DFT results

formula  method  activation barrier from the separately adsorbed reactants [eV]
surface step CHCHCHCHCCHC* + O* → CCHCHCHCCHC* + OH* on the (10-11) face of ruthenium  RPBE//rev-vdW-DF2  1.32